Computed values

Task: estimate the HSE06 result for the (100) surface of V8Ir (space group I4/mmm) (13.3 Å film).
Answer: electronic density of states near the Fermi level (within about 0.2 eV) 0.732 states/eV per atom

Q: What does r²SCAN give for Mo$_4$NiRh$_3$Ti$_8$ (space group Pm$\bar{3}$m)?
A: The calculated density is 7.913 g/cm3, the mean nearest-neighbour distance is 2.683 angstrom, the lattice parameter a is 6.197 angstrom, the mean separation ⟨d⟩ between nickel and its 8 closest neighbors is 2.682 angstrom and the mean separation ⟨d⟩ between rhodium and its 8 closest neighbors is 2.684 angstrom.

Q: What does PBEsol give for FePd$_3$(11$\bar{2}$0) (space group R$\bar{3}$m) (5.4 Å slab)?
A: The surface formation energy is 2.1 J m-2.

Task: estimate the HSE06 result for ClCs$_3$F$_2$(10$\bar{1}$0) (space group P$\bar{3}$m1) (3.8 Å slab).
Answer: calculated E$_g$ (direct) 5.451 eV